compound; case; method; remark; result
amorphous SiO2 with 4.1 OH per nm²; "reaction O-[C5H15N2Si]* + Ru(EtCp)2 → O-Ru(EtCp)* + [C5H15N2Si]EtCp (Ru(EtCp)2 = bis(ethylcyclopentadienyl)ruthenium) at a full inhibitor layer of tris(dimethylamino)(methyl)silane (bound by SiMe(NMe2)3 + H* → SiC5H15N2* + C2H7N; 1.4 per nm²), less one molecule per cell,, 1.45 nm² cell, gas at 10 Pa"; transition-state theory on r2SCAN+rVV10; "not checked against measurements; from a constrained structure, not a true saddle; one patch of a glass that a learned potential made; the slab has a lower form; with estimated vibrations"; "log10 of the prefactor of the reaction from the adsorbed state in s⁻¹ (250 °C) 12.7; log10 of the rate constant of the reaction from the adsorbed state in s⁻¹ (250 °C) -36.9"
bare (110) face of tungsten; "reaction [C7H5O]* + Hf(NMe2)4 → NMe2* + [C7H5O]Hf(NMe2)3* (Hf(NMe2)4 = tetrakis(dimethylamido)hafnium) at a full inhibitor layer of benzaldehyde (bound by benzaldehyde → C7H5O* + ½ H2; 2.0 per nm²), 1.48 nm² periodic slab, gas held at 10 Pa"; transition-state theory on r2SCAN+rVV10; "not checked against measurements; an unconfirmed saddle; with estimated vibrations"; "log10 of the prefactor of the reaction from the adsorbed state in s⁻¹ (250 °C) 13.1; log10 of the rate constant of the reaction from the adsorbed state in s⁻¹ (250 °C) 4.4"
bare TiN(100); "reaction [C2H5O]* + RuCp2 → C5H5* + [C2H5O]Ru(C5H5) (RuCp2 = bis(cyclopentadienyl)ruthenium) at a full inhibitor layer of ethanol (bound by EtOH → C2H5O* + ½ H2; 6.7 per nm²), less one molecule per cell,, 1.78 nm² cell, gas at 10 Pa"; transition-state theory on r2SCAN+rVV10; "not checked against measurements; a lower path may exist; from a constrained structure, not a true saddle; its electronic state is in doubt; with estimated vibrations"; "log10 of the prefactor of the reaction from the adsorbed state in s⁻¹ (250 °C) 12.8; log10 of the rate constant of the reaction from the adsorbed state in s⁻¹ (250 °C) -32.2"
a-Al2O3 with a surface OH coverage of 7.2 per nm²; reaction CoCp(CO)2 → Co(C5H5)(CO)* + CO (CoCp(CO)2 = dicarbonyl(cyclopentadienyl)cobalt), 1.11 nm² periodic slab, gas held at 10 Pa; transition-state theory on r2SCAN+rVV10; "this method missed its lab check on sticking probabilities; includes a surface proton's move; one patch of a glass that a learned potential made; the slab has a lower form; with estimated vibrations"; "log10 of the prefactor of the reaction from the adsorbed state in s⁻¹ (250 °C) 13.9; log10 of the rate constant of the reaction from the adsorbed state in s⁻¹ (250 °C) -1.2"
bare (110) face of molybdenum; reaction AlMe3 → AlMe2* + Me* (AlMe3 = trimethylaluminium), 1.12 nm² periodic slab, gas held at 10 Pa; transition-state theory on r2SCAN+rVV10; "this method missed its lab check on sticking probabilities; a lower path may exist; a lower, reacted state exists"; "log10 of the prefactor of the reaction from the adsorbed state in s⁻¹ (250 °C) 13.6; log10 of the rate constant of the reaction from the adsorbed state in s⁻¹ (250 °C) 12.5"
a-HfO2 with a surface OH coverage of 6.7 per nm²; "reaction Hf(NMe2)4 → HfC8H24N4(H)* (in which the surface's O-H bond parts, with what it took from the surface in brackets; Hf(NMe2)4 = tetrakis(dimethylamido)hafnium) at a full inhibitor layer of (dimethylamino)trimethylsilane (bound by SiMe3(NMe2) + H* → SiC3H9* + C2H7N; 2.5 per nm²), less one molecule per cell,, 1.19 nm² periodic slab, gas held at 10 Pa"; transition-state theory on r2SCAN+rVV10; "not checked against measurements; from a constrained structure, not a true saddle; one patch of a glass that a learned potential made; with estimated vibrations"; "log10 of the prefactor of the reaction from the adsorbed state in s⁻¹ (250 °C) 9.9; log10 of the rate constant of the reaction from the adsorbed state in s⁻¹ (250 °C) 8.3"
model native oxide of Mo: a-MoO3, 4.1 OH nm⁻²; "reaction Hf(NMe2)4 → Hf(NMe2)3* + NMe2* (Hf(NMe2)4 = tetrakis(dimethylamido)hafnium) at a full inhibitor layer of aniline (bound by aniline + OH* → C6H6N* + H2O; 2.7 per nm²), 1.46 nm² periodic slab, gas held at 10 Pa"; transition-state theory on r2SCAN+rVV10; "not checked against measurements; a structure isn't fully relaxed; from a constrained structure, not a true saddle; one patch of a glass that a learned potential made; with estimated vibrations"; "log10 of the prefactor of the reaction from the adsorbed state in s⁻¹ (250 °C) 11.2; log10 of the rate constant of the reaction from the adsorbed state in s⁻¹ (250 °C) 8.3"
amorphous Si3N4, surface groups: 4.3 NH2/nm² + 4.3 NH/nm²; "reaction [C2F3O2]* + MoO2Cl2 → Cl* + [C2F3O2]MoO2Cl at a full inhibitor layer of CF3COOH (bound by CF3COOH + NH2* → C2O2F3* + NH3; 3.4 per nm²), 1.16 nm² periodic slab, gas held at 10 Pa"; transition-state theory on r2SCAN+rVV10; "not checked against measurements; its edge-sharing tetrahedra may be unusually reactive; one patch of a glass that a learned potential made; the slab has a lower form; with estimated vibrations"; "log10 of the prefactor of the reaction from the adsorbed state in s⁻¹ (400 °C) 13.2; log10 of the rate constant of the reaction from the adsorbed state in s⁻¹ (400 °C) -3.2"
bare Ru(0001); "reaction [C6H6N]* + RuCpEt(CO)2 → [C6H6N]Ru(C5H5)Et(CO)* + CO (RuCpEt(CO)2 = dicarbonyl(cyclopentadienyl)(ethyl)ruthenium) at a full inhibitor layer of aniline (bound by aniline → C6H6N* + ½ H2; 1.9 per nm²), 1.57 nm² cell, gas at 10 Pa"; transition-state theory on r2SCAN+rVV10; "not checked against measurements; with estimated vibrations"; "log10 of the prefactor of the reaction from the adsorbed state in s⁻¹ (250 °C) 13.1; log10 of the rate constant of the reaction from the adsorbed state in s⁻¹ (250 °C) -12.1"
dimerized Si(100)-(2×1) surface saturated with one H atom per dimer atom; reaction BCl3 → BCl2* + Cl*, 1.18 nm² periodic slab, gas held at 10 Pa; transition-state theory on r2SCAN+rVV10; "this method missed its lab check on sticking probabilities; with estimated vibrations"; "log10 of the prefactor of the reaction from the adsorbed state in s⁻¹ (250 °C) 11.6; log10 of the rate constant of the reaction from the adsorbed state in s⁻¹ (250 °C) -6.9"
a-WO3 surface (4.1 OH nm⁻²) representing the native oxide of tungsten; reaction butanal → C4H7O* + H* (as an enolate), 1.46 nm² periodic slab, gas held at 10 Pa; transition-state theory on r2SCAN+rVV10; "this method missed its lab check on sticking probabilities; a lower path may exist; one patch of a glass that a learned potential made; with estimated vibrations"; "log10 of the prefactor of the reaction from the adsorbed state in s⁻¹ (250 °C) 11.7; log10 of the rate constant of the reaction from the adsorbed state in s⁻¹ (250 °C) -0.4"
bare (111) face of copper; "reaction [C6H5S]* + RuO4 → [C6H5S]ORuO3* at a full inhibitor layer of benzenethiol (bound by PhSH → C6H5S* + ½ H2; 5.4 per nm²), less one molecule per cell,, 1.48 nm² periodic slab, gas held at 10 Pa"; transition-state theory on r2SCAN+rVV10; "not checked against measurements; from a constrained structure, not a true saddle; the adsorbed precursor is ionized, so this holds only at about one per cell; the rate leaves out the wait in a deeper state, so may be far too fast; the top may be a constrained point on the way into the layer; with estimated vibrations"; "log10 of the prefactor of the reaction from the adsorbed state in s⁻¹ (250 °C) 12.1; log10 of the rate constant of the reaction from the adsorbed state in s⁻¹ (250 °C) 5.5"
amorphous TiO2 with 4.1 OH per nm²; "reaction O-H* + HfCl4 → O-HfCl3* + HCl at a full inhibitor layer of butanethiol (bound by BuSH + OH* → C4H9S* + H2O; 2.7 per nm²), less one molecule per cell,, 1.46 nm² cell, gas at 10 Pa"; transition-state theory on r2SCAN+rVV10; "not checked against measurements; an unconfirmed saddle; one patch of a glass that a learned potential made; with estimated vibrations"; "log10 of the prefactor of the reaction from the adsorbed state in s⁻¹ (250 °C) 13.1; log10 of the reaction probability per collision (250 °C) 0.0"